First-principles data

compound; space group; case; theory; remark; result
TaNb3As2P2; Cm; (001)-plane biaxial strain: -0.5%; PBEsol; -; volume 16.2 Å³ per atom
GeSiN2O; Cm; uniaxially strained by -3% along [100], zero transverse strain; PBE; -; "nearest-neighbor distance averaged over all atoms 1.716 Å; d_min(O–first shell) 1.641 Å; largest O–ligand distance in the first coordination shell 1.774 Å"
Bi2PbHfO6; Pmm2; -; MACE-MPA-0 (machine-learned potential); -; volume 18.4 Å³ per atom
ZnHgSTe; R3m; -; MACE-MPA-0 (machine-learned potential); -; ΔH_f -0.36 eV atom⁻¹
V3Se4; C2/m; (001)-plane biaxial strain: +1%; PBE; -; "density of states N(E) averaged over approximately E_F ± 0.2 eV 0.434 states/eV per atom; spin polarization around the Fermi energy 23.16 %; largest atomic spin magnetic moment 2.291 μB"
VW3Si8; Immm; -; BLYP; doubtful: the average over energy may be far from the value at the Fermi level itself, and can even change the other way; density of states N(E) averaged over approximately E_F ± 0.4 eV 0.247 states/eV per atom
TiZrTaNbS8; P2/m; -; PBE+D3(BJ); -; "density ρ 4.870 g/cm³; nearest-neighbor distance averaged over all atoms 2.457 Å; unit-cell parameter a 5.910 Å; unit cell dimension b 3.397 Å; c lattice constant 11.37 Å; conventional unit-cell parameter β 90.12 degrees"
Al4TeSeS2; P3m1; -; LDA; -; calculated E_gap 0.25 eV
YHg; Pm-3m; -; PET-OMAD-S (machine-learned potential); -; bulk elastic modulus 67 GPa
GeSiO4; Cc; +1% biaxial strain in the (100) plane; BLYP; -; electron band mass 0.54 mₑ
Cd4HgSe5; Imm2; -; PET-OMat-S (machine-learned potential); -; ΔH_f -0.54 eV atom⁻¹
Mg2Co; P6222; -; PBEsol; -; volume 16.6 Å³ per atom